When Sr3MnFeO7 (I4mm) is calculated with PBEsol+DMFT, the largest lasting moment of a d shell in the paramagnet is 3.513 μB and the largest instantaneous moment of a d shell is 3.703 μB. When the (11-20) surface of TiMoC (R3m) (7.5 Å film) is calculated with MS-PBEl (remark: doubtful: the cells may differ in a second way, such as a distortion that only some of them made, so their differences needn't come from the stated change), the density of states within about 0.2 eV of the Fermi level is 0.735 states/eV per atom. When a two-dimensional structure of GaTaOCl4 (C2) (1 layer thick) is calculated with HSE06, the calculated smallest direct gap is 3.191 eV and the hole mass (harmonic mean over directions) is 0.679 m_e. When In5Al2Sb7 (P1) is calculated with PBE0, the calculated widest gap near the Fermi level is 1.554 eV and the calculated gap between filled and empty levels is 1.554 eV. Experimentally, undoped BaSnO3 (perovskite, Pm-3m) has a band gap of 3.1 eV. When silicon at the tin position (SiSn) in cubic barium tin oxide (Si doping level: 25%) is calculated with r2SCAN0, the calculated widest gap near the Fermi level is 3.616 eV and the calculated gap between filled and empty levels is 3.616 eV. We ran r2SCAN+SOC on a neutral carbon vacancy (Vac_{C}) (site 4 of 5) in VTiTa3C5 (R3m) (supercell of 40 atoms) (remark: doubtful: the cells may differ in a second way, such as a distortion that only some of them made, so their differences needn't come from the stated change) and found that its density of states within about 0.4 eV of the Fermi level is 0.348 states/eV per atom. When the (010) surface plane of Ga3NP2 (Imm2) (5.5 Å thick film) is calculated with mBEEF, the electron affinity is 5.01 eV. When chlorine at the tellurium position (ClTe) (site 1 of 2) in Sc6As2Te3Se (P-1) (sublattice concentration 1/9) is calculated with LDA, the density of states within about 0.4 eV of the Fermi level is 0.543 states/eV per atom.